{"formula": "KLi2P", "sg": "R-3m", "xc": "PET-OMat-S (machine-learned potential)", "volume [Å³ per atom]": 22.5}
{"formula": "monoclinic CuAgSi2N2O2", "sg": "Pm", "xc": "MACE-MPA-0 (machine-learned potential)", "volume [Å³ per atom]": 13.6}
{"formula": "trigonal Mg2NiO3", "sg": "P-3m1", "xc": "r2SCAN", "volume [Å³ per atom]": 9.2}
{"formula": "monoclinic Rb6H4IBr", "sg": "C2/m", "xc": "HSE06", "volume [Å³ per atom]": 33.9}
{"formula": "Pb5S2Se2Te", "sg": "R3m", "case": "-2% uniaxial strain along [0001]", "xc": "PBEsol", "volume [Å³ per atom]": 28.0}
{"formula": "orthorhombic STe2", "sg": "Fmmm", "xc": "rVV10", "volume [Å³ per atom]": 31.2}
{"formula": "HgCd4STe4", "sg": "R3m", "case": "-0.8% biaxial strain in the (0001) plane", "xc": "HSE06", "volume [Å³ per atom]": 32.9}
{"formula": "trigonal Ba3S2Se", "sg": "P-3m1", "xc": "WC", "volume [Å³ per atom]": 33.1}